{"compound": "cubic zinc-blende ZnO with La substituted on 4.17% of the cation sites and 2.08% of the cation sites left vacant for charge compensation", "system": "stress-free, one quasi-random Zn45La2O48 cell", "method": "r²SCAN+rVV10", "Q_Bader(Zn), mean [e]": 1.28, "Q_Bader(La), mean [e]": 2.10, "Q_Bader(O), mean [e]": -1.28}
{"compound": "layered hexagonal (held flat) ZnO with Li on 16.7% of the cation sites and Sc on 16.7% of the cation sites", "system": "stress-free, one quasi-random Zn32Li8Sc8O48 cell", "method": "r²SCAN+rVV10", "Q_Bader(Zn), mean [e]": 1.30, "Q_Bader(Li), mean [e]": 0.90, "Q_Bader(Sc), mean [e]": 2.04, "Q_Bader(O), mean [e]": -1.36}